Simulation summary

Q: What does vdW-DF-C09 give for monoclinic Lu4N2Te2Se (space group C2/m)?
A: The calculated electronic band gap is 0.77 eV.

Task: estimate the GW (G0W0 from PBEsol) result for rhombohedral cesium tin bromide CsSnBr3 (space group R-3c).
Answer: calculated electronic band gap 1.40 eV

Q: What does mBEEF give for La2ZrN3 (space group P-3m1)?
A: The calculated electronic band gap is 0.00 eV.

Q: What does WC give for monoclinic LaLu3N2Se2F2 (space group Cm) (under biaxial strain of -1% in the (010) plane)?
A: The calculated electronic band gap is 1.60 eV.